DFT results

## PtNiAgAl3 intermetallic in P4mm, #99
PBEsol results
bulk modulus K: 151 GPa